Simulation summary

HSE06 gives a H–Y defect pair (H_i–Y_Hf) in baddeleyite-type HfO2 (charge +1, spin 1/2, about C1 symmetry, nucleus: O with 2 Hf at 2.14 to 2.17 Å and 1 Y at 2.39 Å, with the most spin) an isotropic hyperfine interaction with the oxygen-17 nucleus of -43.5 MHz, a ¹⁷O dipolar hyperfine coupling T (A∥ = a_iso + 2T) of -119 MHz, an electric quadrupole interaction constant eQV_zz/h of O-17 of -14.4 MHz, a quadrupolar asymmetry parameter ηQ of 0.29, a spin-up minus spin-down electron count in the atom's Voronoi cell of 0.803 electrons and a s-orbital spin population in the atom's PAW sphere of 0.011 electrons.